First-principles data

DFT-PBEsol predicts that SrPtH<sub>2</sub> (No. 166) has a calculated band gap of 1.28 eV.

MACE-MPA-0 (machine-learned potential) gives TiCu4Al (Cmmm) a bulk modulus of 149 GPa.

DFT (r2SCAN) predicts that NbSn<sub>2</sub>PtS<sub>8</sub> (No. 10) (remark: doubtful: it includes the strain energy of another functional's geometry) has an energy of formation of -0.59 eV per atom.

r²SCAN+D3(BJ) predicts that Li<sub>2</sub>Ca<sub>2</sub>PAs (No. 187) has a calculated band gap of 1.50 eV.